Relaxed structures from a DFT study of CH3CH(CH3)NC(CH)NCH(CH3)CH3 adsorbed on Co/Si-terminated CoSi2(110)

They can include metastable forms and reference structures, such as a clean host or a free molecule. Learned potentials proposed many of the starting structures, and made any amorphous part.

A slab (C8Co40H15N2Si80), relaxed in rev-vdW-DF2 with the first 72 atoms held:
145
Lattice="13.1029 0 0 -4.3676 12.3535 0 0 0 25" pbc="T T F"
Co 0 0 6
Co 6.551 0 6
Si 2.184 0.772 6
Si 8.735 0.772 6
Si 0 2.316 6
Si 6.551 2.316 6
Co 2.184 3.088 6
Co 8.735 3.088 6
Si 4.368 3.861 6
Si 10.919 3.861 6
Si 2.184 5.405 6
Si 8.735 5.405 6
Co -2.184 6.177 6
Co 4.368 6.177 6
Si 0 6.949 6
Si 6.551 6.949 6
Si -2.184 8.493 6
Si 4.368 8.493 6
Co 0 9.265 6
Co 6.552 9.265 6
Si 2.184 10.037 6
Si 8.735 10.037 6
Si 0 11.581 6
Si 6.551 11.581 6
Co 3.276 0 7.891
Co 9.827 0 7.891
Si 5.46 0.772 7.891
Si 12.011 0.772 7.891
Si 3.276 2.316 7.891
Si 9.827 2.316 7.891
Co -1.092 3.088 7.891
Co 5.459 3.088 7.891
Si 1.092 3.861 7.891
Si 7.643 3.861 7.891
Si -1.092 5.405 7.891
Si 5.46 5.405 7.891
Co 1.092 6.177 7.891
Co 7.643 6.177 7.891
Si 3.276 6.949 7.891
Si 9.827 6.949 7.891
Si 1.092 8.493 7.891
Si 7.643 8.493 7.891
Co -3.276 9.265 7.891
Co 3.276 9.265 7.891
Si -1.092 10.037 7.891
Si 5.46 10.037 7.891
Si -3.276 11.581 7.891
Si 3.276 11.581 7.891
Co 0 0 9.783
Co 6.551 0 9.783
Si 2.184 0.772 9.783
Si 8.735 0.772 9.783
Si 0 2.316 9.783
Si 6.551 2.316 9.783
Co 2.184 3.088 9.783
Co 8.735 3.088 9.783
Si 4.368 3.861 9.783
Si 10.919 3.861 9.783
Si 2.184 5.405 9.783
Si 8.735 5.405 9.783
Co -2.184 6.177 9.783
Co 4.368 6.177 9.783
Si 0 6.949 9.783
Si 6.551 6.949 9.783
Si -2.184 8.493 9.783
Si 4.368 8.493 9.783
Co 0 9.265 9.783
Co 6.552 9.265 9.783
Si 2.184 10.037 9.783
Si 8.735 10.037 9.783
Si 0 11.581 9.783
Si 6.551 11.581 9.783
Co 9.834 0.008 11.625
Co -1.069 3.089 11.622
Co 1.088 6.178 11.621
Co 7.644 6.179 11.635
Co 3.267 9.285 11.626
Si 5.476 0.757 11.696
Si 12.016 0.77 11.682
Si 3.265 2.333 11.713
Si 9.834 2.327 11.692
Co 5.461 3.088 11.683
Si 1.122 3.865 11.711
Si 7.671 3.874 11.687
Si -1.104 5.407 11.707
Si 5.465 5.435 11.684
Si 9.838 6.918 11.712
Si 3.274 6.96 11.686
Si 1.092 8.492 11.681
Si 7.612 8.496 11.712
Co 9.809 9.237 11.653
Si -1.11 9.999 11.671
Si 5.467 10.036 11.707
Si -3.301 11.55 11.664
Si 3.283 11.604 11.697
Co 3.269 0.001 11.779
Si -0.014 2.321 13.533
Si 6.628 2.362 13.503
Si 4.363 3.954 13.492
Co 4.37 6.24 13.549
Si 0.006 6.889 13.545
Si -2.175 8.46 13.527
Co -0.002 9.201 13.534
Si 8.71 10.044 13.523
Co 8.721 12.346 13.53
Co 6.648 0.04 13.577
Si 2.099 0.814 13.55
Si 8.822 0.782 13.583
Co 8.789 3.122 13.566
Co 2.212 3.167 13.619
Si 11.001 3.816 13.555
Si 8.69 5.43 13.559
Si 2.158 5.454 13.552
Co 10.903 6.135 13.599
Si 6.577 6.93 13.554
Si 4.308 8.556 13.551
Co 6.523 9.255 13.594
Si 2.184 10.026 13.563
Si 0.006 11.454 13.58
Si 6.517 11.593 13.551
C 4.999 0.412 14.752
C 4.395 1.639 14.932
N 2.952 1.758 14.939
N 5.211 2.843 14.856
H 6.039 0.278 15.243
H 6.493 4.218 15.706
C 5.724 3.533 16.108
H 4.185 5.08 16.12
H -3.096 12.13 16.161
H 0.331 2.167 16.255
C 2.438 1.602 16.382
H 1.45 3.55 16.369
H 7.221 2.001 16.515
H -1.365 11.849 16.498
C 2.145 0.146 16.724
C 1.268 2.519 16.71
C 4.673 4.378 16.817
H 3.295 1.922 16.996
C 6.405 2.531 17.031
H 3.895 3.772 17.3
H 5.691 1.788 17.419
H 5.169 4.976 17.597
H 1.919 0.058 17.798
H 1.127 2.53 17.802
H 6.84 3.064 17.889

A slab (C8Co40H15N2Si80), relaxed in rev-vdW-DF2 with the first 72 atoms held:
145
Lattice="13.1029 0 0 -4.3676 12.3535 0 0 0 25" pbc="T T F"
Co 0 0 6
Co 6.551 0 6
Si 2.184 0.772 6
Si 8.735 0.772 6
Si 0 2.316 6
Si 6.551 2.316 6
Co 2.184 3.088 6
Co 8.735 3.088 6
Si 4.368 3.861 6
Si 10.919 3.861 6
Si 2.184 5.405 6
Si 8.735 5.405 6
Co -2.184 6.177 6
Co 4.368 6.177 6
Si 0 6.949 6
Si 6.551 6.949 6
Si -2.184 8.493 6
Si 4.368 8.493 6
Co 0 9.265 6
Co 6.552 9.265 6
Si 2.184 10.037 6
Si 8.735 10.037 6
Si 0 11.581 6
Si 6.551 11.581 6
Co 3.276 0 7.891
Co 9.827 0 7.891
Si 5.46 0.772 7.891
Si 12.011 0.772 7.891
Si 3.276 2.316 7.891
Si 9.827 2.316 7.891
Co -1.092 3.088 7.891
Co 5.459 3.088 7.891
Si 1.092 3.861 7.891
Si 7.643 3.861 7.891
Si -1.092 5.405 7.891
Si 5.46 5.405 7.891
Co 1.092 6.177 7.891
Co 7.643 6.177 7.891
Si 3.276 6.949 7.891
Si 9.827 6.949 7.891
Si 1.092 8.493 7.891
Si 7.643 8.493 7.891
Co -3.276 9.265 7.891
Co 3.276 9.265 7.891
Si -1.092 10.037 7.891
Si 5.46 10.037 7.891
Si -3.276 11.581 7.891
Si 3.276 11.581 7.891
Co 0 0 9.783
Co 6.551 0 9.783
Si 2.184 0.772 9.783
Si 8.735 0.772 9.783
Si 0 2.316 9.783
Si 6.551 2.316 9.783
Co 2.184 3.088 9.783
Co 8.735 3.088 9.783
Si 4.368 3.861 9.783
Si 10.919 3.861 9.783
Si 2.184 5.405 9.783
Si 8.735 5.405 9.783
Co -2.184 6.177 9.783
Co 4.368 6.177 9.783
Si 0 6.949 9.783
Si 6.551 6.949 9.783
Si -2.184 8.493 9.783
Si 4.368 8.493 9.783
Co 0 9.265 9.783
Co 6.552 9.265 9.783
Si 2.184 10.037 9.783
Si 8.735 10.037 9.783
Si 0 11.581 9.783
Si 6.551 11.581 9.783
Co 3.279 0.011 11.631
Co 5.441 3.062 11.64
Co 12.002 3.104 11.617
Co 1.092 6.179 11.632
Co 3.297 9.263 11.612
Co 5.457 12.35 11.63
Si 5.473 0.744 11.715
Si 12.009 0.783 11.683
Si 3.244 2.323 11.715
Si 9.821 2.312 11.685
Si 7.622 3.821 11.672
Si 1.095 3.853 11.706
Si -1.093 5.421 11.691
Si 5.433 5.372 11.671
Si 3.278 6.944 11.686
Si 9.852 6.959 11.697
Si 1.106 8.5 11.686
Si 7.64 8.519 11.712
Co -3.261 9.28 11.655
Si 5.482 10.033 11.705
Si -1.061 10.053 11.702
Si -3.274 11.612 11.701
Si 3.264 11.579 11.706
Co 7.649 6.187 11.807
Co -0.006 0.078 13.546
Si 8.743 0.702 13.548
Si 6.532 2.295 13.542
Co 8.717 3.023 13.541
Si 4.359 3.837 13.542
Si 10.911 3.813 13.543
Si 8.779 5.284 13.54
Si 2.118 5.4 13.548
Co 4.324 6.142 13.536
Si -2.07 8.51 13.535
Si 4.333 8.484 13.541
Co 0.094 9.309 13.547
Si 8.708 10.12 13.516
Si 6.543 11.599 13.546
Si 2.213 0.746 13.558
Si -0.069 2.388 13.561
Co 2.154 3.074 13.598
Co -2.145 6.184 13.558
Si 6.442 6.947 13.566
Si 0.024 6.963 13.564
Co 6.542 9.291 13.599
Si 2.299 9.989 13.572
Si -0.05 11.617 13.562
Co 2.172 12.311 13.6
C 9.587 8.896 14.786
N 9.334 6.404 14.91
C 8.755 7.709 14.949
N 7.314 7.825 14.948
H -3.205 9.445 15.692
H 10.595 5.065 15.906
C 9.831 5.794 16.224
H 4.65 7.523 16.172
H 5.766 9.871 16.197
H 8.258 4.289 16.265
H 5.674 6.074 16.346
C 6.786 7.959 16.384
H -1.773 7.335 16.573
H 7.497 10.014 16.601
C 5.547 7.12 16.665
C 6.588 9.419 16.773
C 8.733 5.016 16.943
H 7.603 7.561 17.004
C 10.515 6.826 17.108
H 7.952 5.669 17.357
H 9.809 7.585 17.48
H 9.181 4.455 17.777
H 5.362 7.128 17.751
H 6.334 9.48 17.843
H -2.156 6.313 17.979

A slab (C8Co40H15N2Si80), relaxed in rev-vdW-DF2 with the first 72 atoms held:
145
Lattice="13.1029 0 0 -4.3676 12.3535 0 0 0 25" pbc="T T F"
Co 0 0 6
Co 6.551 0 6
Si 2.184 0.772 6
Si 8.735 0.772 6
Si 0 2.316 6
Si 6.551 2.316 6
Co 2.184 3.088 6
Co 8.735 3.088 6
Si 4.368 3.861 6
Si 10.919 3.861 6
Si 2.184 5.405 6
Si 8.735 5.405 6
Co -2.184 6.177 6
Co 4.368 6.177 6
Si 0 6.949 6
Si 6.551 6.949 6
Si -2.184 8.493 6
Si 4.368 8.493 6
Co 0 9.265 6
Co 6.552 9.265 6
Si 2.184 10.037 6
Si 8.735 10.037 6
Si 0 11.581 6
Si 6.551 11.581 6
Co 3.276 0 7.891
Co 9.827 0 7.891
Si 5.46 0.772 7.891
Si 12.011 0.772 7.891
Si 3.276 2.316 7.891
Si 9.827 2.316 7.891
Co -1.092 3.088 7.891
Co 5.459 3.088 7.891
Si 1.092 3.861 7.891
Si 7.643 3.861 7.891
Si -1.092 5.405 7.891
Si 5.46 5.405 7.891
Co 1.092 6.177 7.891
Co 7.643 6.177 7.891
Si 3.276 6.949 7.891
Si 9.827 6.949 7.891
Si 1.092 8.493 7.891
Si 7.643 8.493 7.891
Co -3.276 9.265 7.891
Co 3.276 9.265 7.891
Si -1.092 10.037 7.891
Si 5.46 10.037 7.891
Si -3.276 11.581 7.891
Si 3.276 11.581 7.891
Co 0 0 9.783
Co 6.551 0 9.783
Si 2.184 0.772 9.783
Si 8.735 0.772 9.783
Si 0 2.316 9.783
Si 6.551 2.316 9.783
Co 2.184 3.088 9.783
Co 8.735 3.088 9.783
Si 4.368 3.861 9.783
Si 10.919 3.861 9.783
Si 2.184 5.405 9.783
Si 8.735 5.405 9.783
Co -2.184 6.177 9.783
Co 4.368 6.177 9.783
Si 0 6.949 9.783
Si 6.551 6.949 9.783
Si -2.184 8.493 9.783
Si 4.368 8.493 9.783
Co 0 9.265 9.783
Co 6.552 9.265 9.783
Si 2.184 10.037 9.783
Si 8.735 10.037 9.783
Si 0 11.581 9.783
Si 6.551 11.581 9.783
Co 3.299 0.002 11.629
Co -1.09 3.091 11.636
Co 5.471 3.096 11.621
Co 7.636 6.199 11.625
Co -3.276 9.265 11.614
Co 9.827 0.001 11.722
Si 5.483 0.784 11.7
Si 12.034 0.78 11.687
Si 3.278 2.325 11.704
Si 9.828 2.342 11.69
Si 1.112 3.839 11.704
Si 7.655 3.872 11.694
Si -1.123 5.41 11.708
Si 5.459 5.41 11.685
Co 1.073 6.154 11.659
Si 3.256 6.911 11.661
Si 9.832 6.943 11.705
Si 1.058 8.464 11.666
Si 7.636 8.521 11.71
Si -1.097 10.039 11.679
Si 5.478 10.035 11.706
Si -3.264 11.586 11.685
Si 3.259 11.594 11.693
Co 3.276 9.26 11.76
Co 0.06 0.022 13.549
Si 0.013 2.335 13.507
Si 4.407 3.828 13.548
Si 10.948 3.85 13.535
Si 2.206 5.389 13.522
Co 4.368 6.157 13.535
Si -0.039 6.951 13.521
Si 4.407 8.418 13.52
Si -2.259 8.49 13.549
Co -0.072 9.242 13.532
Si 8.784 10.031 13.548
Si 6.633 11.616 13.547
Co 6.566 0.091 13.576
Si 2.263 0.742 13.554
Si 8.773 0.861 13.559
Si 6.54 2.389 13.576
Co 2.198 3.068 13.591
Co 8.754 3.151 13.568
Si 8.668 5.47 13.557
Co 10.887 6.158 13.599
Si 6.567 6.933 13.555
Co 6.608 9.317 13.61
Si 2.05 9.978 13.563
Si -0.009 11.577 13.56
C 3.082 10.991 14.73
N 5.036 9.518 14.908
C 4.433 10.828 14.941
N 5.284 12.011 14.946
H 2.603 11.925 15.224
H 11.126 1.925 15.838
H 5.126 7.706 15.924
H 12.119 0.453 15.994
C 5.168 8.766 16.235
H 7.342 8.801 16.192
C 9.986 0.144 16.351
C 11.245 0.988 16.402
H 8.561 1.79 16.379
H 3.031 8.839 16.657
C 6.521 8.976 16.904
H 5.793 11.58 16.933
H 7.897 0.254 17.012
C 8.796 0.883 16.959
C 3.99 9.025 17.162
H 6.642 9.985 17.326
H 11.46 1.244 17.45
H 3.982 10.058 17.543
H 6.626 8.257 17.731
H 9.048 1.192 17.984
H 4.062 8.347 18.025

A slab (C8Co40H15N2Si80), relaxed in rev-vdW-DF2 with the first 72 atoms held:
145
Lattice="13.1029 0 0 -4.3676 12.3535 0 0 0 25" pbc="T T F"
Co 0 0 6
Co 6.551 0 6
Si 2.184 0.772 6
Si 8.735 0.772 6
Si 0 2.316 6
Si 6.551 2.316 6
Co 2.184 3.088 6
Co 8.735 3.088 6
Si 4.368 3.861 6
Si 10.919 3.861 6
Si 2.184 5.405 6
Si 8.735 5.405 6
Co -2.184 6.177 6
Co 4.368 6.177 6
Si 0 6.949 6
Si 6.551 6.949 6
Si -2.184 8.493 6
Si 4.368 8.493 6
Co 0 9.265 6
Co 6.552 9.265 6
Si 2.184 10.037 6
Si 8.735 10.037 6
Si 0 11.581 6
Si 6.551 11.581 6
Co 3.276 0 7.891
Co 9.827 0 7.891
Si 5.46 0.772 7.891
Si 12.011 0.772 7.891
Si 3.276 2.316 7.891
Si 9.827 2.316 7.891
Co -1.092 3.088 7.891
Co 5.459 3.088 7.891
Si 1.092 3.861 7.891
Si 7.643 3.861 7.891
Si -1.092 5.405 7.891
Si 5.46 5.405 7.891
Co 1.092 6.177 7.891
Co 7.643 6.177 7.891
Si 3.276 6.949 7.891
Si 9.827 6.949 7.891
Si 1.092 8.493 7.891
Si 7.643 8.493 7.891
Co -3.276 9.265 7.891
Co 3.276 9.265 7.891
Si -1.092 10.037 7.891
Si 5.46 10.037 7.891
Si -3.276 11.581 7.891
Si 3.276 11.581 7.891
Co 0 0 9.783
Co 6.551 0 9.783
Si 2.184 0.772 9.783
Si 8.735 0.772 9.783
Si 0 2.316 9.783
Si 6.551 2.316 9.783
Co 2.184 3.088 9.783
Co 8.735 3.088 9.783
Si 4.368 3.861 9.783
Si 10.919 3.861 9.783
Si 2.184 5.405 9.783
Si 8.735 5.405 9.783
Co -2.184 6.177 9.783
Co 4.368 6.177 9.783
Si 0 6.949 9.783
Si 6.551 6.949 9.783
Si -2.184 8.493 9.783
Si 4.368 8.493 9.783
Co 0 9.265 9.783
Co 6.552 9.265 9.783
Si 2.184 10.037 9.783
Si 8.735 10.037 9.783
Si 0 11.581 9.783
Si 6.551 11.581 9.783
Co 9.819 0.022 11.625
Co -1.092 3.088 11.614
Co 1.116 6.178 11.628
Co -3.274 9.268 11.636
Co 3.287 9.272 11.621
Si 5.44 0.734 11.661
Si 12.016 0.766 11.706
Si 3.242 2.288 11.666
Si 9.82 2.344 11.71
Si 1.087 3.862 11.679
Si 7.662 3.858 11.707
Si -1.08 5.409 11.685
Si 5.443 5.417 11.693
Co 7.643 6.178 11.722
Si 3.3 6.961 11.7
Si 9.85 6.957 11.687
Si 1.094 8.502 11.704
Si 7.644 8.519 11.689
Si -1.072 10.016 11.704
Si 5.471 10.049 11.694
Si -3.307 11.586 11.708
Si 3.275 11.586 11.685
Co -1.111 12.331 11.659
Co 5.46 3.083 11.76
Si 2.145 0.774 13.521
Si 6.591 2.24 13.521
Si -0.075 2.314 13.549
Co 2.113 3.065 13.532
Si 10.968 3.854 13.548
Si 8.817 5.439 13.547
Co -2.124 6.199 13.549
Si -2.171 8.511 13.507
Si 2.223 10.005 13.548
Si 8.764 10.027 13.536
Si 0.022 11.565 13.522
Co 2.184 12.334 13.535
Si 8.752 0.756 13.554
Co 8.792 3.139 13.609
Si 4.235 3.801 13.564
Si 2.175 5.4 13.56
Co 4.383 6.268 13.576
Si 0.08 6.918 13.554
Si 6.59 7.037 13.56
Si 4.356 8.566 13.576
Co 0.015 9.245 13.591
Co 6.571 9.328 13.569
Si 6.484 11.647 13.557
Co 8.703 12.335 13.599
C 5.266 4.814 14.73
N 7.221 3.34 14.908
C 6.618 4.65 14.941
N 7.469 5.833 14.947
H 4.79 5.748 15.224
H 8.949 8.097 15.84
H 7.311 1.528 15.924
H 9.938 6.622 15.996
C 7.356 2.588 16.235
H 9.529 2.615 16.189
C 7.805 6.317 16.352
C 9.066 7.159 16.404
H 6.383 7.965 16.384
H 5.219 2.661 16.662
C 8.71 2.795 16.902
H 7.979 5.398 16.933
H 5.717 6.429 17.015
C 6.617 7.057 16.962
C 6.179 2.848 17.165
H 8.835 3.804 17.32
H 6.172 3.881 17.545
H 9.282 7.413 17.452
H 8.814 2.077 17.73
H 6.254 2.17 18.028
H 6.87 7.363 17.988
